Computed values

1. 4H-SiC, complex of Sc incorporated on the Si sublattice and F incorporated on the C sublattice (ScSi–FC), 4H polytype, charge -1, spin 1/2, on the hexagonal site of Si and the quasi-cubic site of C, about Cs symmetry, nucleus: C with 4 Si at 1.84 to 1.90 Å, 3.55 Å from the atom with the most spin, mean of 2 alike: DFT-HSE06 ¹³C hyperfine tensor eigenvalue with the smallest absolute value 8.25 MHz, intermediate-magnitude principal value of the ¹³C hyperfine tensor 8.71 MHz, principal ¹³C hyperfine coupling constant of largest magnitude 15.6 MHz, core spin-polarisation contribution to the ¹³C Fermi contact term -1.84 MHz